First-principles data

Compound, Symmetry, Case, Method, Remark, Result
first reaction intermediate formed when HF breaks the Si-O bond of Si(OH)3-OSi(OH)3 (a model cluster for SiO2) in water, -, "6 further explicit waters, etchant at 1 mol/L, associative path; at this point: adduct", B3LYP-D4/C-PCM, -, Si-O distance (bond to the leaving group) 1.648 Å; Si-F distance (new bond) 1.824 Å; angle between the new bond and the bond to the leaving group 90 degrees
SiH4 adsorbed on Si-terminated MnP-type RhSi(011) (axes b < a < c) precovered with 10.1 F per nm², -, 1.58 nm² cell, optB88-vdW//rev-vdW-DF2, the same calculation in rev-vdW-DF2 missed its lab check on clean surfaces; the surface itself rearranges; the layer rearranges into a lower form than its reference; an adsorbed state may be short-lived; it may split as it lands; may include a further rebuilding of the surface, adsorption energy (negative if bound) -0.60 eV
Al(CH3)2(ads) → Al(CH3)(ads) + CH3(ads) on Co(0001), -, -, harmonic transition-state theory on optB88-vdW//rev-vdW-DF2, the same calculation in rev-vdW-DF2 missed its lab check on barriers, "log10 of the forward rate constant in s⁻¹ (200 °C) 11.7; log10 of the forward rate constant in s⁻¹ (300 °C) 11.8; log10 of the forward rate constant in s⁻¹ (400 °C) 11.9; log10 of the backward rate constant in s⁻¹ (300 °C, per site at unit coverages) 8.1"
PtF6 adsorbed on Si-terminated PtSi(011) (axes b < a < c) precovered with 3.8 N(CH3)2 per nm², -, slab cell with a surface area of 1.58 nm², rev-vdW-DF2, "includes a transfer of charge that depends on the cell, and is probably overstated; an adsorbed state may be short-lived; only a state on top of the layer, and a chemisorbed one may have been missed", longest Pt-F bond length within the adsorbate 1.97 Å
Co substituted for Mo at the (211) twin boundary of C11b-type MoSi2, -, one segregated atom for every 0.85 nm² of boundary, DFT-r2SCAN, not checked against measurements, segregation energy from a substitutional site in bulk MoSi2 (negative if bound) (most stable site) -0.78 eV
clean Ta(110), -, "ordered monolayer of the phosphonic acid C10H6F17O3P (R-PO(OH)2 → RPO3* + H2, R = 1H,1H,2H,2H-perfluorodecyl), molecules packed at 3.72 per nm², 2 to a cell", BEEF-vdW on rev-vdW-DF2 geometries, this kind of calculation missed its lab check; such changes were mostly too negative, change in work function on coating -0.88 eV
amorphous InZnO_x (In/Zn = 1/2), -, "O atom (bonded to 4 Zn; 3.66 Å from the defect) at an O vacancy (charge 0; the missing O was bonded to 4 Zn; nearest metals Zn at 1.4 Å, Zn at 1.6 Å, Zn at 1.7 Å, Zn at 2.3 Å and Zn at 3.1 Å)", LAK on r²SCAN geometries, such values missed their lab check; a learned potential made the glass, quadrupole coupling C_Q of ¹⁷O 2.74 MHz
clean Pd(111), -, "ordered monolayer of the thiol C6H6S (R-SH → RS* + ½ H2, R = phenyl), molecules packed at 4.36 per nm², 2 to a cell", r²SCAN+rVV10 on rev-vdW-DF2 geometries, not checked against measurements; r2SCAN+rVV10's magnetism here may be an artefact, "reaction energy per molecule (from the uncoated surface and the gas, negative if favourable) -1.97 eV; work function of the uncoated surface 5.34 eV"
zircon (ZrSiO4), -, "nearest-neighbor Y_Zr–P_Si pair, C2v-symmetric defect, net charge 0", PBEsol at r²SCAN's lattice, -, mean distance from P to 4 O neighbours (for the defect's P) 1.547 Å
BeSe, No. 216, "tensile axis ∥ [111], all other σ_ij = 0", DFT-PBEsol, not checked against measurements, engineering tensile strain at the peak stress 15 %
"fluorine-terminated rutile GeO2(110), terminal F 5.6 nm⁻², bridging F 5.6 nm⁻²", -, "etch step *GeF2 + *O + HF(g) + HF(g) → *GeF2-F + *O-H + HF(g) (HF splitting its H-F bond over GeF2 and O, with a second HF as the proton's relay), before the step the site Ge has bonds of 1.84, 1.84, 1.86 and 1.86 (to O) and 1.92 and 1.92 Å (to F), 1.07 nm² slab cell", r²SCAN+rVV10, not checked against measurements; other bonds change too; sensitive to the slab's thickness; the product isn't quite the equation's, reverse barrier (from the adsorbed products) 0.14 eV
additional He atom in a-Ti35Si22N43, -, "average over structural models, each at its lowest-energy site", DFT-r2SCAN, "a most stable site has a host atom moved to another place, and a lower one may have been missed; a lowest site has an imaginary mode, so a lower one may exist; a learned potential made the glass", distance from He to the nearest host atom 2.48 Å; coordination number of He 9.7
AlN, -, "Ti_Al, spin state with total moment 0 μB for defect charge +1 and 1 μB for defect charge 0", HSE06 + one-dimensional multiphonon theory, "from an extrapolated curve; other routes probably dominate; such values missed their lab check badly, and real capture can be far faster", direct multiphonon capture cross-section at 300 K (electron capture at charge +1) 5.1e-19 cm²; direct multiphonon capture cross-section at 150 K (electron capture at charge +1) 7.7e-19 cm²; direct multiphonon capture cross-section at 450 K (electron capture at charge +1) 6e-19 cm²; direct multiphonon capture coefficient at 300 K (electron capture at charge +1) 1.1e-11 cm³/s; activation energy of the capture cross-section near 300 K (electron capture at charge +1) 0.00 eV
amorphous InZnO_x (In/Zn = 5/1), -, "O atom (neighbours In at 2.17 Å (which has 6 O), In at 2.18 Å (4 O), In at 2.21 Å (6 O), In at 2.25 Å (5 O); 2.41 Å from the defect) at an O vacancy (charge 0; the missing O was bonded to 4 In; nearest metals In at 1.9 Å, In at 1.9 Å, In at 2.3 Å, In at 2.4 Å and In at 3.8 Å)", r²SCAN ΔSCF, not checked against measurements; a learned potential made the glass; it may ionize in a larger cell, core-level O 1s binding-energy shift (relative to its element's mean in the defect-free film) 0.38 eV
TiC, No. 225, vanadium in an interstitial position, DFT-r2SCAN, not checked against measurements, solution energy (against bulk V) 6.56 eV
a-InGaZnO (In:Ga:Zn = 2:3:1), -, "Zn atom (neighbours O at 1.89, 1.94, 1.96 and 2.34 Å; nearest metal Ga at 2.89 Å), melt-quench model no. 3, without defects", DFT-r2SCAN, not checked against measurements; a learned potential made the glass, initial-state Zn 1s binding-energy shift (relative to its element's mean in the defect-free film) -0.11 eV